DFT results

r2SCAN run on PrSr2SbO6 in P2_1/c, (010) surface plane finished: surface energy σ = 1.17 J/m2
r2SCAN run on hcp Co in P63/mmc, (10-11) surface finished: surface energy σ = 2.46 J/m2; vs measured: Co (β (HCP), P63/mmc): mean surface energy 2.1 J/m²
r2SCAN run on Zn3BeNi4 in P4/mmm, (001) surface plane, no spin finished: surface energy σ = 2.10 J/m2
r2SCAN run on GaCo3Zr2 in P6_3/mmc, (10-12) surface plane finished: surface energy σ = 1.99 J/m2
r2SCAN run on RhSc5 in C2/m, (201) surface plane finished: surface energy σ = 1.26 J/m2
r2SCAN run on MnMoNb4 in P4/mmm, (103) surface plane, no spin finished: surface energy σ = 2.52 J/m2
r²SCAN+rVV10 run on Cu2BeSiTe4 in I-42m, (111) surface (remark: may be polar) finished: surface energy σ = 0.61 J/m2
r2SCAN run on Au5Sc4Ca in P4/mmm, (105) surface plane finished: surface energy σ = 1.13 J/m2
r2SCAN run on Sn2AlZr5 in I4/mcm, (211) surface plane finished: surface energy σ = 1.72 J/m2
r²SCAN+rVV10 run on CuCa3ON2 in P4/mmm, (001) surface plane finished: surface energy σ = 1.02 J/m2
r2SCAN run on InKTe2 in I4/mcm, (110) surface plane finished: surface energy σ = 0.20 J/m2
r2SCAN run on Al15Mg2La2 in R-3m, (01-12) surface plane finished: surface energy σ = 0.85 J/m2